Computed values

With PET-OMat-S+D3(BJ) (machine-learned potential), we obtain for LiYCl4 (space group C2/m) a min. optical phonon freq. at Γ (imag. as negative) of 73.88 1/cm.
Calculations on LaZr2Ga2 (space group Fmmm) with HSE06 hybrid DFT yield a volume of 23.8 A^3/atom.
Calculations on Sn4Se3S3 (space group P2/m) with rVV10 yield a volume of 25.6 A^3/atom.
Calculations on YHBrI (space group P63mc) (at 3 GPa) with HSE06+D3 yield a volume of 22.2 A^3/atom.
With rVV10, we obtain for HfZrS₄ (space group No. 10) a min. optical phonon freq. at Γ (imag. as negative) of 21.04 1/cm.
With HSE06+D3(BJ), we obtain for In3GaSe2S2 (space group Cm) a min. optical phonon freq. at Γ (imag. as negative) of 49.86 1/cm.
With DFT (PBEsol), we obtain for CdIn₂SiO₆ (space group No. 148) a K0 of 158 GPa.
With r2SCAN meta-GGA, we obtain for NaRhS₂ (space group No. 164) a volume of 17.7 A^3/atom.
With HSE06 hybrid DFT, we obtain for In₂Ti₂O₇ (space group No. 12) (-2% biaxial strain in the (001) plane) (remark: without LO-TO splitting) a highest optical phonon frequency at Γ of 917 1/cm.
With HSE06 hybrid DFT, we obtain for Al₂AsSb (space group No. 115) a calculated VBM–CBM gap of 1.35 eV.
With r2SCAN meta-GGA, we obtain for InAlP₂ (space group No. 31) a min. optical phonon freq. at Γ (imag. as negative) of 58.67 1/cm, an average lattice thermal conductivity at room temperature of 31.30 W/(m K) and a lattice thermal conductivity (κxx + κyy + κzz)/3 at room temperature with one isotope per element of 31.39 W/(m K).
Calculations on SnCl₂ (space group No. 12) (+1.2% biaxial strain in the (100) plane) with r2SCAN+rVV10 yield a strain-induced change in total energy of 0.649 meV per atom and an average in-plane stress (tensile positive) of 0.328 GPa.